Calculated properties

With LAK on r²SCAN geometries, we obtain for a Ga atom (bonded to 5 O at 1.89 to 2.13 Å) in a-InGaZnO (In:Ga:Zn = 2:3:1) (melt-quench model no. 5, without defects) (remark: such values missed their lab check; a learned potential made the glass) a ⁷¹Ga quadrupolar coupling constant C_Q of 9.0 MHz.
Calculations on a Ga atom (bonded to 5 O at 1.84 to 2.21 Å) in amorphous indium gallium oxide with an atomic In:Ga ratio of 1:2 (melt-quench model no. 5, without defects) with r²SCAN with semicore states (remark: such values missed their lab check; a learned potential made the glass) yield a ⁷¹Ga quadrupolar coupling constant C_Q of 17.9 MHz.
Calculations on a Ga atom (bonded to 4 O; 3.35 Å from the defect) at an O vacancy with one H 2.0 Å away (charge -1; as H on metal; the missing O was bonded to 1 In and 2 Ga; the metals nearest to the vacant site are Ga at 1.5 Å, In at 1.6 Å, Ga at 2.3 Å, Ga at 3.3 Å and Zn at 3.6 Å) in a-InGaZnO (In:Ga:Zn = 1:4:1) with HSE06 on r²SCAN geometries (remark: such values missed their lab check; a learned potential made the glass; metals trap two of the electrons, and in HSE06 such forms are almost never as stable as charge +1; the sign means little, as η is near 1) yield a ⁷¹Ga quadrupolar coupling constant C_Q of 14.8 MHz.
With LAK on r²SCAN geometries, we obtain for a Ga atom (bonded to 5 O; 3.42 Å from the defect) at interstitial H (charge -1; as H on metal; nearest metals In at 1.8 Å, Ga at 2.5 Å, Zn at 2.7 Å, In at 3.0 Å and Ga at 3.1 Å) in a-InGaZnO (In:Ga:Zn = 3:2:1) (remark: such values missed their lab check; a learned potential made the glass; usually not the lowest form at this charge; the sign means little, as η is near 1) a ⁷¹Ga quadrupolar coupling constant C_Q of -29.7 MHz.
Calculations on a Ga atom (bonded to 4 O; 3.98 Å from the defect) at interstitial H (charge +1; as a hydroxyl; nearest metals Ga at 2.4 Å, Zn at 2.5 Å, Ga at 2.5 Å, Ga at 2.6 Å and Zn at 3.3 Å) in amorphous gallium zinc oxide with an atomic Ga:Zn ratio of 2:1 with DFT (r2SCAN) (remark: such values missed their lab check; a learned potential made the glass) yield a ⁷¹Ga quadrupolar coupling constant C_Q of -14.9 MHz and an electric field gradient asymmetry parameter of 0.63.
Calculations on a Ga atom (bonded to 4 O; 2.37 Å from the defect) at an O vacancy holding one H (charge -1; as H on metal; the missing O was bonded to 1 Ga and 3 Zn; nearest metals Ga at 1.6 Å, Zn at 1.7 Å, Zn at 2.1 Å, Zn at 2.2 Å and Zn at 3.0 Å) in amorphous gallium zinc oxide with an atomic Ga:Zn ratio of 1:5 with HSE06 on r²SCAN geometries (remark: such values missed their lab check; a learned potential made the glass; it may ionize in a larger cell; metals trap two of the electrons, and in HSE06 such forms are almost never as stable as charge +1) yield a ⁷¹Ga quadrupolar coupling constant C_Q of 17.5 MHz.
Calculations on a Ga atom (bonded to 4 O at 1.80 to 1.85 Å) in amorphous In-Ga oxide (In:Ga = 1:5) (defect-free, quenched sample 8) with LAK on r²SCAN geometries (remark: such values missed their lab check; a learned potential made the glass) yield a ⁷¹Ga quadrupolar coupling constant C_Q of -10.6 MHz.
With LAK on r²SCAN geometries, we obtain for a Ga atom (bonded to 4 O at 1.82 to 1.88 Å) (the higher in coupling of 2 such) in amorphous Ga-Zn oxide (Ga:Zn = 1:1) (defect-free, quenched sample 3) (remark: such values missed their lab check; a learned potential made the glass) a ⁷¹Ga quadrupolar coupling constant C_Q of 13.7 MHz.
Calculations on a Ga atom (bonded to 4 O; 3.44 Å from the defect) at an O vacancy holding one H (charge +1; as H on metal; the missing O was bonded to 3 Ga; nearest metals Ga at 1.8 Å, Ga at 1.8 Å, Ga at 3.3 Å, Ga at 3.4 Å and Ga at 3.4 Å) in a-InGaZnO (In:Ga:Zn = 1:3:2) with DFT (r2SCAN) (remark: such values missed their lab check; a learned potential made the glass) yield a ⁷¹Ga quadrupolar coupling constant C_Q of 23.4 MHz and an electric field gradient asymmetry parameter of 0.51.
Calculations on a Ga atom (bonded to 4 O; 3.57 Å from the defect) at an O vacancy holding one H (charge +1; as H on metal; the missing O was bonded to 2 Ga and 1 Zn; nearest metals Ga at 1.8 Å, Ga at 1.8 Å, Zn at 2.6 Å, Zn at 3.2 Å and Ga at 3.4 Å) in a-InGaZnO (In:Ga:Zn = 1:3:6) with LAK on r²SCAN geometries (remark: such values missed their lab check; a learned potential made the glass) yield a ⁷¹Ga quadrupolar coupling constant C_Q of 18.1 MHz.
Calculations on a Ga atom (with a share of the trapped electrons; neighbours O at 1.85, 1.90 and 1.93 Å; nearest metal Ga at 2.47 Å; 3.62 Å from the defect) at interstitial H (charge -1; as a hydroxyl; nearest metals Ga at 2.4 Å, Ga at 2.4 Å, Ga at 2.6 Å, Ga at 2.6 Å and Ga at 2.6 Å) in amorphous Ga2O3 with HSE06 on r²SCAN geometries (remark: such values missed their lab check; a learned potential made the glass; metals trap two of the electrons; includes a lasting rearrangement of the glass) yield a ⁷¹Ga quadrupolar coupling constant C_Q of -22.2 MHz and an electric field gradient asymmetry parameter of 0.75.
With LAK on r²SCAN geometries, we obtain for a Ga atom (bonded to 4 O; 3.55 Å from the defect) at an O vacancy (charge +2; the missing O was bonded to 3 Ga; nearest metals Ga at 2.0 Å, Ga at 2.2 Å, Ga at 2.2 Å, Ga at 3.1 Å and Ga at 3.6 Å) in amorphous Ga-Zn oxide (Ga:Zn = 5:1) (remark: such values missed their lab check; a learned potential made the glass) a ⁷¹Ga quadrupolar coupling constant C_Q of 21.4 MHz.
With r²SCAN with semicore states, we obtain for a Ga atom (bonded to 4 O at 1.86 to 1.92 Å) in amorphous gallium zinc oxide with an atomic Ga:Zn ratio of 1:2 (melt-quench model no. 4, without defects) (remark: such values missed their lab check; a learned potential made the glass) a ⁷¹Ga quadrupolar coupling constant C_Q of 24.9 MHz.
With LAK on r²SCAN geometries, we obtain for a Ga atom (bonded to 4 O; 3.09 Å from the defect) at interstitial H (charge -1; as a hydroxyl; nearest metals Ga at 2.4 Å, Zn at 2.6 Å, In at 3.0 Å, Ga at 3.1 Å and Ga at 3.5 Å) in a-InGaZnO (In:Ga:Zn = 1:2:1) (remark: such values missed their lab check; a learned potential made the glass; it may ionize in a larger cell; metals trap two of the electrons, and in HSE06 such forms are almost never as stable as charge +1; the sign means little, as η is near 1) a ⁷¹Ga quadrupolar coupling constant C_Q of 16.4 MHz.
With LAK on r²SCAN geometries, we obtain for a Ga atom (bonded to 4 O; 3.56 Å from the defect) at an O vacancy (charge +2; the missing O was bonded to 1 In, 1 Ga and 1 Zn; nearest metals Ga at 2.4 Å, In at 2.5 Å, Zn at 2.6 Å, Ga at 2.8 Å and Zn at 3.3 Å) in InGaZnO4 in a low-density amorphous state at 5.24 g/cm³ (remark: such values missed their lab check; a learned potential made the glass) a ⁷¹Ga quadrupolar coupling constant C_Q of 16.4 MHz.
With r²SCAN with semicore states, we obtain for a Ga atom (bonded to 4 O at 1.81 to 1.87 Å) in a-InGaZnO (In:Ga:Zn = 1:1:2) (melt-quench model no. 8, without defects) (remark: such values missed their lab check; a learned potential made the glass) a ⁷¹Ga quadrupolar coupling constant C_Q of 17.1 MHz.